Computed values

Compound	Space group	Case	Theory	Remark	Result
Y2ZnFe3	R-3m	-	MS1	doubtful	ΔE$_{f}$ -0.05 eV atom⁻¹
RuTa	P4/nmm	at the lattice parameters of VRu	r2SCAN	-	in-plane ρ$_{0}$ × λ (⊥ c) 7.304 10⁻¹⁶ Ω m²; product of resistivity and electron mean free path along the c direction 13.06 10⁻¹⁶ Ω m²
ZnCuAgSiSe$_{4}$	I$\bar{4}$	-	r2SCAN	without LO-TO splitting	highest phonon wavenumber at q = 0 (without LO–TO splitting) 399 cm⁻¹
PdBa$_{2}$Se	R$\bar{3}$m	-	PET-OMat-S (machine-learned potential)	-	bulk modulus B$_{0}$ 30 GPa
ordered In₀.₅Al₀.₂₅Ga₀.₂₅As₀.₅Sb₀.₅	No. 6	-	PET-OMAD-S (machine-learned potential)	without LO-TO splitting	highest phonon wavenumber at q = 0 (without LO–TO splitting) 324 cm⁻¹
Zn$_{2}$PBr	I$\bar{4}$2d	-0.5% strain applied along the [001] axis	PBEsol	-	volume per atom 22.9 Å3/atom
Sc$_{2}$Te$_{2}$S	R$\bar{3}$m	-	vdW-DF2	-	G$_{H}$ 15.08 GPa; VRH Young's modulus 38.21 GPa; C$_{11}$ 73.71 GPa; C$_{12}$ 23.18 GPa; C$_{13}$ 9.82 GPa
MoZrN$_{2}$	Pmmn	at the lattice parameters of ZrTiN$_{2}$	r2SCAN	-	average distance from each atom to its closest neighbor 2.190 Å; average Mo-site bond length (6 nearest neighbors) 2.205 Å
K$_{3}$RbSeSO$_{6}$	P3m1	-	r2SCAN+D3(BJ)	doubtful: the cell and its end members may not have kept one structure	energy relative to the composition-weighted average of K$_{4}$SeSO$_{6}$ and Rb$_{4}$SeSO$_{6}$ in their P3m1 forms 24.77 meV atom⁻¹
Mn$_{3}$V$_{2}$	I4/mmm	at the lattice parameters of V$_{2}$Ru$_{3}$	AM05	doubtful	average DOS within approximately ±0.2 eV of the Fermi level 0.932 states/eV per atom; DOS spin polarization near E$_{F}$ 28.13 %; largest local spin magnetic moment μ$_{spin}$ 1.570 Bohr magnetons
Sc$_{3}$Sb$_{2}$S	P$\bar{3}$m1	-	LDA	-	average DOS within approximately ±0.2 eV of the Fermi level 0.348 states/eV per atom
NaIrS2	R-3m	-	r2SCAN	-	orientationally averaged effective hole mass (harmonic average) 0.946 m_0
ZnBeSe$_{2}$	P3m1	-1.5% strain applied along the [0001] axis	PET-MAD-S 1.6 (machine-learned potential)	-	strain energy E$_{s}$ 2.007 meV atom⁻¹; stress along the uniaxial loading direction (positive for tension) -2.152 GPa
PdNiBr6	R-3	-	LDA+U	not the ground state	magnetization M 0.26 μB per atom
HfAuAl	F-43m	-	PBEsol	doubtful	orientationally averaged effective hole mass (harmonic average) 1.086 m_0
MgAuCa$_{2}$	P4/mmm	-	PBEsol	-	lowest optical phonon frequency at Γ (imaginary shown as negative) 31.27 cm⁻¹
CuIn2PSe2	I-4m2	at 4 GPa	evGW0@r2SCAN	-	computed band-gap energy 0.38 eV
Al$_{4}$InSbAs$_{4}$	R3m	biaxial ε$_{∥}$ = +1%, (11$\bar{2}$0) plane	LDA	without LO-TO splitting	highest phonon wavenumber at q = 0 (without LO–TO splitting) 373 cm⁻¹
TaLaCa$_{2}$O$_{6}$	C2/m	-	SevenNet-0 (machine-learned potential)	-	ΔE$_{f}$ -3.13 eV atom⁻¹
PdMn$_{2}$Cr	Fm$\bar{3}$m	-	OFR2	doubtful	average DOS within approximately ±0.2 eV of the Fermi level 0.816 states/eV per atom; average v$_{F}$ 3.800 10⁵ m/s; DOS spin polarization near E$_{F}$ -12.30 %; largest local spin magnetic moment μ$_{spin}$ 3.677 Bohr magnetons
antiperovskite AlY$_{3}$C	-	-	PET-OMAD-S (machine-learned potential)	-	ΔE$_{f}$ -0.46 eV atom⁻¹
In$_{4}$NPAs$_{2}$	P3m1	-	WC	doubtful: it includes the strain energy of another functional's geometry	ΔE$_{f}$ 0.00 eV atom⁻¹
Ge$_{5}$Si$_{3}$	Pm	biaxial ε$_{∥}$ = +1.2%, (001) plane	MACE-MPA-0 (machine-learned potential)	-	volume per atom 22.6 Å3/atom
RuCaO$_{4}$	I4$_{1}$/a	biaxial ε$_{∥}$ = +0.5%, (001) plane	optB88-vdW	-	largest local spin magnetic moment μ$_{spin}$ 0.963 Bohr magnetons